Simulation summary

With optB88-vdW//r2SCAN+rVV10, we obtain for the reaction [C6H4N3]* + MoO2Cl2 → Cl* + [C6H4N3]MoO2Cl at a full inhibitor layer of benzotriazole (bound by benzotriazole + OH* → C6H4N3* + H2O; 2.1 per nm²) on amorphous SiO2 with 4.1 OH per nm² (1.45 nm² cell) (remark: not checked against measurements; an unconfirmed saddle; one patch of a glass that a learned potential made; the slab has a lower form) a transition-state energy (relative to the separated reactants) of 0.20 eV and an activation barrier (from the adsorbed state) of 1.34 eV.
Calculations on an m-HfO2 (001) slab in vacuum (P21/c, 6 cation layers) (26 Å² surface cell, 2 H2O added to each of the top and bottom faces) with r2SCAN+rVV10 (remark: not checked against measurements) yield a mean bond length of OH bound to 2 cations (at the surface) of 2.17 Å, a mean Bader charge of OH bound to 2 cations (at the surface) of -0.70 e, a mean bond length of H2O bound to 1 cation (at the surface) of 2.33 Å and a mean Bader charge of H2O bound to 1 cation (at the surface) of 0.02 e.
Calculations on the C-Sn pair (C_{Si}–Sn_{Si}) in diamond cubic silicon (No. 227) (charge 0, C3v symmetry, local vibrational mode: the 2nd highest of 2) with HSE06 at r2SCAN's lattice yield a harmonic wavenumber (64-site cell, one k-point) of 579 cm-1.
With ωB97X-D3(BJ), we obtain for gaseous InMe(iBu)⁺ (singlet, cation of: isobutyl(methyl)indium) a zero-point energy of 4.300 eV.
Calculations on interstitial Pt in CoSi2 (Fm-3m) with RPBE + defect scattering theory (remark: not checked against measurements) yield a residual resistivity in the dilute limit of 6.81 μΩ cm per at.%.
With RPBE ΔSCF on r2SCAN+rVV10 geometries, we obtain for an S atom (in C6H5S; bonded to C, and to 3 Mo of the surface) of reacted PhSH (split into C6H5S (on Mo) and H (on Mo)) on adsorbate-free Mo(110) (at a coverage of 0.89/nm²) (remark: its lab check passed, but had no case like this; other products may be lower) a core-level S 2p3/2 binding energy (from the Fermi level, calibrated to one measured line) of 162.85 eV.
Calculations on a single gas-phase pair of neutral Na and Re atoms (lowest-energy spin-unrestricted solution found) with scalar-relativistic r2SCAN yield a net number of unpaired spins (2 Å apart) of 4, a net number of unpaired spins (2.2 Å apart) of 4 and a net number of unpaired spins (2.4 Å apart) of 4.
Calculations on loss of the cyclic C(CHCH3)CHCHCHCH ligand from adsorbed Ni(cyclo-C(CHCH3)CHCHCHCH) to the Ni(111) surface, leaving Ni* with r2SCAN+rVV10//rev-vdW-DF2 (remark: the same calculation in rev-vdW-DF2 missed its lab check) yield an activation barrier from the adsorbed reactant of 0.29 eV.
Calculations on the reaction CCHC* → CHC* + C* on Si-terminated HfSi(210) (axes b < c < a) with RPBE//rev-vdW-DF2 (remark: not checked against measurements; the surface itself rearranges) yield a reaction energy (each species adsorbed separately) of 1.28 eV.
Calculations on an intermediate of the gas-phase ligand exchange MoO2I2 + AlCl3 → MoO2ClI + AlCl2I (singlet, with both the old and the new bonds) with ωB97X-D3(BJ) yield a Mo-I distance (bond that the reaction breaks) of 2.74 Å, a Mo-I Mayer bond order (bond that the reaction breaks) of 0.78, a Al-Cl distance (bond that the reaction breaks) of 2.20 Å, a Al-Cl Mayer bond order (bond that the reaction breaks) of 0.80, a Mo-Cl distance (bond that the reaction forms) of 2.64 Å and a Mo-Cl Mayer bond order (bond that the reaction forms) of 0.48.
Calculations on InMe3 adsorbed on bare C54-TiSi2(001) (non-dissociative adsorption, θ = 0.64 nm⁻²) with optB88-vdW (remark: not checked against measurements; the thin slab distorts; the surface is metastable, as it has a lower form; at best metastable, as a reacted form is lower in r2SCAN+rVV10) yield an adsorption energy (negative if bound) of -1.64 eV.
With rev-vdW-DF2, we obtain for an ordered monolayer of the phosphonic acid C12H27O3P (R-PO(OH)2 → RPO3H* + ½ H2, R = dodecyl) on bare Rh(111) (3.22 molecules per nm², 1 per cell) (remark: this kind of calculation missed its lab check) a monolayer thickness (from the uncoated surface's top atom to the molecules', not counting H) of 12.3 Å.
Calculations on the dissociation of aqueous [Cu(OH)(H2O)] into H⁺ and [Cu(OH)2]⁻ with r2SCAN-D4/SMD//B3LYP-D4 with 12 explicit outer waters (remark: the same calculation in ωB97M-V/SMD missed its lab check; the method's mean absolute error on like measurements is 2.6 log units) yield a pKa at 25 °C of 9.0.
With CCSD(T)//ωB97X-D3(BJ), we obtain for gaseous SeHMe (name: hydrido(methyl)selenium) (remark: not checked against measurements) an adiabatic ionization energy of 8.96 eV.
With PBE0-D3(BJ)//ωB97X-D3(BJ), we obtain for the gas-phase dissociative ionization e⁻ + cyclohexene → C6H9 (SMILES [CH]1C=CCCC1) + H⁺ + 2 e⁻ a thermochemical threshold energy at 0 K of 16.98 eV.
With RPBE//rev-vdW-DF2, we obtain for Rh(CH2CHCH) adsorbed at the Si-terminated (011) face of MnP-structured RhSi, with axes b < a < c (remark: the same calculation in rev-vdW-DF2 missed its lab check) a formation energy (against Rh(s), CH4(g) and H2(g)) of 3.88 eV.
Calculations on an unsupported 8-cation-layer ZrO2 (101) slab cleaved from the centrosymmetric orthorhombic Pbcn phase (Miller indices referred to a 5.0 × 5.6 × 5.2 Å cell, clean surface) with r2SCAN on r2SCAN+rVV10 geometries (remark: not checked against measurements; the Pbcn crystal isn't quite a minimum; the film left that phase as it relaxed, and what it became depends on the search) yield an excess energy per surface area (mean of both faces, relative to the crystal) of 1.093 J/m², an energy relative to the bulk monoclinic (P21/c) phase of 471.6 meV per cation and a magnitude of the difference between its faces' vacuum levels of 0.01 eV.
With scalar-relativistic LDA, we obtain for a single gas-phase pair of neutral Os and Pb atoms (lowest state found, E(AB) − E(A) − E(B)) (remark: not checked against measurements; lacks spin-orbit coupling, which matters here) an interaction energy (1.2 Å apart) of 146.2 eV, an interaction energy (1.3 Å apart) of 93.95 eV, an interaction energy (1.4 Å apart) of 60.11 eV, an interaction energy (1.5 Å apart) of 38.12 eV, an interaction energy (1.6 Å apart) of 23.86 eV and an interaction energy (1.8 Å apart) of 7.186 eV.
With B3LYP-D4/C-PCM, we obtain for the second transition state in the aqueous oxidation of the Si-Si bond of Si(OH)2F-SiH3 (a cluster model of silicon) by HO2⁻ (3 further explicit waters, etchant at 1 mol/L, multistep oxidation; at this point: Si-O forms, Si-Si breaks, O-O breaks and H transfer) a Si-Si distance (bond to the leaving group) of 2.465 Å and a magnitude of the imaginary frequency of 473 cm-1.
Calculations on trivalent Si center back-bonded to two Si atoms and one O atom near the Si(001)/HfO2 interface (0.6 Å into the Si from interface 2, the lower (001) face of Si against HfO2, total charge 0, reaction: Si-H → H in one of that atom's back bonds) with r²SCAN (remark: one path at one site in one model; the same calculation in HSE06 missed its lab check) yield a forward barrier of 2.01 eV, a reverse barrier of 0.07 eV and a reaction energy (final less initial state) of 1.94 eV.
Calculations on the reaction Si-CH3 + HF → Si-F + CH4 of one molecule with one Si-CH3 bond in hydrogenated a-SiC containing 42 atom % H (Si40C44H60 supercell) (at one 1.88 Å bond picked for a low transition state, with the attacked Si bonded to 2 C and 2 Si, and the leaving C to 3 H and 1 Si at angles of 108°, 109° and 114° to the bond) with rev-vdW-DF2 on r2SCAN+rVV10 geometries (remark: barely checked against measurements; the glass is a bond-switching model; probably about 0.2 eV too low, to judge by coupled cluster on molecules) yield a transition-state energy (relative to the free gas and the empty glass) of 1.17 eV and an activation barrier (from the molecule's lowest state beside the bond) of 1.27 eV.
Calculations on reacted SiMe3(NMe2) (split into C4H12NSi (on Ir and O) and CH3 (on O)) on Ir(111)-(2×2) with 0.25 ML of O in fcc sites (at a coverage of 0.98/nm²) with r2SCAN on r2SCAN+rVV10 geometries (remark: other products may be lower) yield a work function with the adsorbate of 3.77 eV.
With HSE06 + Boltzmann transport with a constant mean free path, we obtain for Y3Ni7B2 (No. 194) (structure optimized with r2SCAN) (remark: the same calculation in r2SCAN missed its lab check) an apparent carrier density from the size of the mean Hall coefficient at 295 K of 1.11 ×10²² cm⁻³ and a Hall mobility at 295 K per nm of mean free path of 2.74 cm²/(V s).
With transition-state theory on rev-vdW-DF2//r2SCAN+rVV10, we obtain for the reaction HfCl4 → HfCl3* + Cl* at a full inhibitor layer of butanethiol (bound by BuSH → C4H9* + S* + ½ H2; 2.7 per nm²) on clean tungsten (110) surface (surface cell area 1.48 nm², p = 10 Pa) (remark: not checked against measurements; from a constrained structure, not a true saddle; the inhibitors move aside, over an unknown barrier; the top may be a constrained point on the way into the layer; with estimated vibrations) a Arrhenius activation energy of the reaction from the adsorbed state (250 °C) of 0.25 eV, a log10 of the rate constant of the reaction from the adsorbed state in s⁻¹ (250 °C) of 9.4, a log10 of the reverse rate constant in s⁻¹ (250 °C) of 9.2 and a log10 of the forward rate per site in s⁻¹, ignoring the reverse reaction (250 °C) of 1.0.
With HISS, we obtain for an O vacancy near the interfaces of HfO2 over SiO2 on Si(001) (interface 4 between the lower (001) face of Si and amorphous SiO2, 2.6 Å into the SiO2, 2 Si nearest neighbours) (remark: one site in one model; one charge is only metastable; includes a wider rearrangement of the stack; not converged with the cell's size; the same calculation in HSE06 missed its lab check) a transition level above valence band of Si (+2/0) of -0.66 eV and a transition level above valence band of Si (+1/0) of -0.93 eV.
Calculations on the gas-phase dissociation Fe(allyl)2⁺ (rearranged) → Fe(allyl)⁺ + allyl with ωB97M-V//ωB97X-D3(BJ) (remark: not checked against measurements; a ground state's spin is unsure; spin-contaminated) yield a dissociation energy at 0 K of 3.34 eV.
Calculations on the gas-phase ion-pair formation e⁻ + GaMeEt → GaMe⁺ + C2H5⁻ + e⁻ with PBE0-D3(BJ)//ωB97X-D3(BJ) (remark: not checked against measurements) yield a thermochemical threshold energy at 0 K of 9.34 eV.
With r2SCAN with semicore states, we obtain for an O atom (bonded to 2 Ga and 2 Zn at 1.89 to 2.15 Å) in a-InGaZnO4 obtained at a quenching rate of 270 K ps⁻¹ (defect-free, melt-quenched sample 7) (remark: such values missed their lab check; a learned potential made the glass) a quadrupole coupling C_Q of ¹⁷O of -2.41 MHz.
Calculations on the gas-phase dissociative electron attachment e⁻ + InH2(NHMe) → InH2 + NHMe⁻ with PBE0-D3(BJ)//ωB97X-D3(BJ) (remark: not checked against measurements) yield a thermochemical threshold energy at 0 K of 2.55 eV.
With TASK on r2SCAN geometries, we obtain for bulk GaAs (F-43m) in which 3.12% of the arsenic sites are occupied by germanium (impurity density 6.9×10²⁰ cm⁻³) (periodically repeated neutral dopants, lattice constants fixed at the undoped r2SCAN values, no SOC) (remark: not checked against measurements) a calculated band gap of the undoped host of 1.550 eV.
Calculations on an O atom (bonded to 2 In and 2 Ga; 3.36 Å from the defect) at an O vacancy (charge +2; the missing O was bonded to 3 Ga; nearest metals Ga at 1.9 Å, Ga at 1.9 Å, Ga at 2.4 Å, Zn at 2.7 Å and Zn at 3.1 Å) in a-In–Ga–Zn–O with cation ratio In:Ga:Zn = 1:3:2 with r²SCAN (remark: such values missed their lab check; a learned potential made the glass) yield a quadrupole coupling C_Q of ¹⁷O of 2.40 MHz and a field-gradient asymmetry η of 0.28.
With DD-PBE0, we obtain for an O vacancy in amorphous In-Zn oxide (In:Zn = 1:3) (153-atom sample no. 5) (remark: a learned potential made the glass; not checked against measurements) a long-range migration barrier from the deepest site (charge +2) of 1.33 eV.